Computed values

## hydroxylated (101) face of α-cristobalite (SiO2) bearing 4.9 Q³ silanols per nm², etch step (*O)3Ti(OH) + HCl(g) → (*O)3TiCl + H2O(g) (HCl replacing OH; Ti in place of the reacting Si atom), A_cell = 1.63 nm²
r²SCAN+rVV10 results
remark: the saddle covers only a later part of the step; charges from the smooth valence density
transition-state Bader charge q of the reacting titanium atom: 2.26 e
transition-state Bader charge q of the reacting oxygen atom: -1.32 e
transition-state Bader charge q of the reacting chlorine atom: -0.61 e
transition-state Bader charge q of the reacting hydrogen atom: 0.63 e